compound, case, theory, remark, result
polar orthorhombic (Pca21) ZrO2 with Mg on 3.12% of the cation sites and Mo on 3.12% of the cation sites, "stress-free, one quasi-random Zr30MgMoO64 cell, lowest unconstrained path found for polarization reversal in 32 formula units", HSE06 on r2SCAN+rVV10 geometries, not checked against measurements, switching barrier Eb 14.2 meV per formula unit
"cation–anion codoped Pca2₁ ZrO2 (Y on 3.12% of cation sites, Cl on 1.56% of anion sites)", "σ = 0, Zr31YO63Cl SQS (one configuration), lowest path found for P reversal of 32 f.u., no constraint on the path", DFT-r2SCAN, not checked against measurements, switching barrier Eb 40.6 meV per formula unit
"strontium-doped HfO2 in the polar Pca2_1 phase, Sr on 6.25% of cation sites with compensating V_O on 3.12% of O sites", "-2% biaxially strained (001) film, disorder represented by a single Hf30Sr2O62 SQS, concerted polarization flip along the tetragonal pathway", DFT-PBEsol, not checked against measurements; the tetragonal structure is distorted, "switching barrier Eb 70.0 meV per formula unit; energy offset of the reversed-polarization state from the starting state, without dopant migration 69.0 meV per formula unit; Psp (half the switching charge along c) 45.9 μC cm⁻²"
polar orthorhombic (Pca21) ZrO2 with Ga on 3.12% of the cation sites and V on 3.12% of the cation sites, "stress-free, one quasi-random Zr30GaVO64 cell, lowest unconstrained path found for polarization reversal in 32 formula units", DFT-PBEsol, not checked against measurements, switching barrier Eb 11.1 meV per formula unit
"Zn and Zr co-doped wurtzite AlN (8.33% and 8.33% of cation sites, respectively)", "film orientation (0001), biaxial strain -3%, one Al40Zn4Zr4N48 SQS, switching path: uniform, via layered hexagonal", DFT-PBEsol, not checked against measurements, "switching barrier Eb 547.6 meV per formula unit; energy offset of the reversed-polarization state from the starting state, without dopant migration 4.9 meV per formula unit; Psp (half the switching charge along c) 140.9 μC cm⁻²"
"cation–anion codoped Pca2₁ ZrO2 (La on 6.25% of cation sites, H on 3.12% of anion sites)", "zero stress, single Zr30La2O62H2 SQS, homogeneous polarization switching via Pbcm, O ions crossing the cation planes", HSE06 on r2SCAN+rVV10 geometries, not checked against measurements, switching barrier Eb 154.2 meV per formula unit
"lanthanum-doped HfO2 in the polar Pca2_1 phase, La on 12.5% of cation sites with compensating V_O on 3.12% of O sites", "ε = +2% (biaxial), (001) film, Hf28La4O62 SQS supercell, uniform P reversal, oxygen moving across the cation planes via a Pbcm structure", HSE06 on r2SCAN+rVV10 geometries, not checked against measurements; the polar phase is strongly distorted; includes an atom's hop to another site, switching barrier Eb 198.2 meV per formula unit
wurtzite Al0.75Sc0.25N with Ca on 4.17% of the cation sites and Si on 4.17% of the cation sites, "stress-free, one quasi-random Al32Sc12Si2Ca2N48 cell, uniform polarization reversal through the layered hexagonal structure", r2SCAN+rVV10, not checked against measurements, "switching barrier Eb 137.8 meV per formula unit; energy offset of the reversed-polarization state from the starting state, without dopant migration 16.8 meV per formula unit; Psp (half the switching charge along c) 115.0 μC cm⁻²"
polar Pca2₁ phase of ZrO2 doped with N on 3.12% of anion sites and compensated by vacancies on 1.56% of O sites, "(001) film, +2% biaxial strain, Zr32O61N2 supercell, uniform polarization reversal via the tetragonal phase", r2SCAN+rVV10, not checked against measurements; the path passes a structure below both polar states; the tetragonal structure is distorted, switching barrier Eb 25.3 meV per formula unit
polar orthorhombic (Pca21) Hf0.5Zr0.5O2, "(011) film at 0% biaxial strain, one quasi-random Hf16Zr16O64 cell, uniform polarization reversal through the tetragonal structure", DFT (LDA), not checked against measurements, switching barrier Eb 60.2 meV per formula unit; Psp (half the switching charge along c) 56.6 μC cm⁻²
polar orthorhombic Hf0.5Zr0.5O2 with Ce substituting for 12.5% of the cations, "0% biaxially strained (001) film, disorder represented by a single Hf14Zr14Ce4O64 SQS, concerted polarization flip along the tetragonal pathway", r2SCAN+rVV10, not checked against measurements, "switching barrier Eb 42.3 meV per formula unit; energy offset of the reversed-polarization state from the starting state, without dopant migration 3.5 meV per formula unit; Psp (half the switching charge along c) 48.2 μC cm⁻²"
"erbium-doped Hf0.5Zr0.5O2 in the polar Pca2_1 phase, Er on 6.25% of cation sites with compensating V_O on 1.56% of O sites", "(111) film, in-plane biaxial strain -2%, a single quasi-random Hf15Zr15Er2O63 configuration, best (lowest) unconstrained path found for reversing P in 32 f.u.", DFT-PBEsol, not checked against measurements, switching barrier Eb 30.8 meV per formula unit
"Zn and Si co-doped wurtzite AlN (16.7% and 16.7% of cation sites, respectively)", "(0001) film, in-plane biaxial strain +3%, a single quasi-random Al32Zn8Si8N48 configuration, best (lowest) unconstrained path found for reversing P in 48 f.u.", DFT-PBEsol, not checked against measurements, switching barrier Eb 75.4 meV per formula unit
Pca2₁ ZrO2 with an uncompensated oxygen-vacancy concentration of 1.56% of the O sublattice, "biaxially strained (-2%) (111) film, Zr32O63 cell, single-domain reversal with O anions crossing the cation planes, through the Pbcm structure", DFT-r2SCAN, not checked against measurements, "switching barrier Eb 117.7 meV per formula unit; energy offset of the reversed-polarization state from the starting state, without dopant migration 0.4 meV per formula unit; Psp (half the switching charge along c) 64.6 μC cm⁻²"
polar orthorhombic (Pca21) HfO2 with In on 6.25% of the cation sites and compensating vacancies on 1.56% of the O sites, "(001) film at +2% biaxial strain, one quasi-random Hf30In2O63 cell, uniform polarization reversal with oxygen crossing the cation planes, through Pbcm", DFT (LDA), not checked against measurements, "switching barrier Eb 172.5 meV per formula unit; energy offset of the reversed-polarization state from the starting state, without dopant migration 13.0 meV per formula unit; Psp (half the switching charge along c) 68.5 μC cm⁻²"
polar orthorhombic Hf0.5Zr0.5O2 with Ti substituting for 12.5% of the cations, "(001) thin film, in-plane biaxial strain 0%, one Hf14Zr14Ti4O64 quasirandom supercell, homogeneous ferroelectric switching along the polar/spacer layer-exchange path", DFT-PBEsol, not checked against measurements, "switching barrier Eb 50.3 meV per formula unit; energy offset of the reversed-polarization state from the starting state, without dopant migration 0.1 meV per formula unit; Psp (half the switching charge along c) 53.4 μC cm⁻²"